Simulation summary

Compound, Method, Height of Mn above the clean surface's top atoms [Å], Displacement of Mn from the lattice site [Å], Distance from Mn to the nearest Cu [Å], Bader charge of Mn [e], Change in the slab's magnetic moment [μB], Largest displacement of a host atom [Å]
Mn substituting for one Cu atom at a depth of 1.8 Å in Cu(100), rev-vdW-DF2, -1.70, 0.05, 2.53, 0.55, 3.9, 0.06